Compound & Space group & System & Theory & Remark & Substitution energy [eV] \\
\hline
ScNiCu & I4mm & Pt substituting for Cu, 1 in 9 & DFT-PBEsol & - & -1.16 \\
cubic Ag4TeO4S & P2_13 & Sn_S center, 1 in 4 & DFT-PBEsol & - & 3.61 \\
tetragonal magnesium selenide & P4_2/mnm & Bi_Se center, 1 in 16 & DFT-PBEsol & - & 3.59 \\
chalcopyrite CuInSe2 & I-42d & Ca substituting for In, 1 in 8 & DFT-r2SCAN & - & -1.76 \\
NaCl-type stannous selenide & - & Te_Sn center, 1 in 16 & DFT-r2SCAN & doubtful & 1.55 \\
orthorhombic ordered ScSe0.25S0.75 & Cmmm & Br_S center (site 1 of 2), 1 in 12 & DFT (LDA) & doubtful: it includes the strain energy of another functional's geometry & 2.66 \\
A15 V3Pd & - & Ir_V center, 1 in 24 & PET-OMat-S (machine-learned potential) & - & -0.73 \\
monoclinic Ti3Ta2C4 & C2/m & Pb_Ta center, 1 in 6 & r²SCAN+SOC & - & 5.45 \\
tetragonal HfNb2CN2 & I4mm & P_C center, 1 in 5 & BEEF-vdW & doubtful: it includes the strain energy of another functional's geometry & 1.64 \\
tetragonal CaPtIn5 & P4/mmm & Co_Pt center, 1 in 4 & DFT-PBEsol & - & 1.42 \\
tetragonal Ga2AlBN4 & P-42m & Ge_B center, 1 in 4 & optB88-vdW & doubtful: it includes the strain energy of another functional's geometry & 2.80 \\
hexagonal zirconium monotelluride & P-6m2 & Ta_Zr center, 1 in 18 & SG4 & doubtful: it includes the strain energy of another functional's geometry & 2.23 \\